1. water-solvated [Fe(CN)2(H2O)4] complex, octahedral, quintet, ligand bound by 2 C; ligand, in any protonation state: cyanide: B3LYP-D4/C-PCM with no outer waters Fe–C bond distance to the ligand 2.144 Å, shortest Fe–OH2 bond length 2.220 Å, longest Fe–OH2 bond length 2.233 Å
2. [Fe(CN)(H2O)5]²⁺ complex in water, octahedral, sextet, ligand bound by 1 C; ligand, in any protonation state: cyanide: B3LYP-D4/C-PCM with no outer waters Fe–C bond distance to the ligand 2.087 Å, shortest Fe–OH2 bond length 2.049 Å, longest Fe–OH2 bond length 2.086 Å